At the GGA-PBEsol level, Ba3Zn2Sn4 (C2/m) shows a mean atomic volume of 31 Å3/atom. At the HSE level, Na$_{3}$TaSe$_{3}$Te (Cmc2$_{1}$, no. 36) shows a crystallographic density D$_{x}$ of 4.551 g/cm³, an avg. NN distance r$_{NN}$ of 2.677 Å, an a of 10.43 Å, a b-axis lattice constant of 11.38 Å, a unit-cell parameter c of 7.558 Å and an avg. 1NN shell distance (Na site) of 3.391 Å.